First-principles data

CaZnN (space group P42/mmc) by SevenNet-l3i5 (machine-learned potential) -> lowest optical phonon at the zone centre (negative if imaginary) 57.50 cm⁻¹